{"compound": "YPSe3", "space_group": "No. 4", "method": "r²SCAN+rVV10", "cell volume per atom [A^3/atom]": 26.1}